Simulation summary

Mo((CH3)3CN)2(HN(CH3)2)(NH) adsorbed on Mo/N-terminated β-Mo2N(001) by rev-vdW-DF2 => shortest adsorbate-surface Mo-Mo bond length 2.78 Å, nearest-neighbour H_ads–Mo_surf distance 2.14 Å, nearest-neighbour N_ads–Mo_surf distance 1.98 Å, longest C-C bond length in the adsorbate 1.54 Å, length of the longest Mo-N bond within the adsorbed species 2.38 Å, length of the longest C-N bond within the adsorbed species 1.48 Å
Mo(110) with adsorbed Mo(PF2)2(PF3)3 by rev-vdW-DF2 (remark: a bond is so stretched that an adsorbate may be little more than its pieces; some starts fell apart, so it may be short-lived) => shortest adsorbate-surface Mo-Mo bond length 2.66 Å, nearest-neighbour F_ads–Mo_surf distance 2.25 Å, nearest-neighbour P_ads–Mo_surf distance 2.32 Å, length of the longest F-P bond within the adsorbed species 1.74 Å, length of the longest Mo-P bond within the adsorbed species 2.45 Å